Crystal	Symmetry	Case	Theory	Shortest H-B interatomic distance [angstrom]	d(H–nearest ideal B site) [angstrom]	H hop length [angstrom]
zirconium diboride	P6/mmm, No. 191	interstitial H (Hᵢ) diffusion, highest saddle point for diffusion in the (001) plane, H coordinated by 2 B	r²SCAN	1.30	1.19	1.01